First-principles data

At the r²SCAN+rVV10 level, SnLi3Ge2 in No. 63 shows a volume of 18.5 Å³/atom. At the r2SCAN meta-GGA level, YSiBrF4 in No. 11 shows a volume of 20.9 Å³/atom.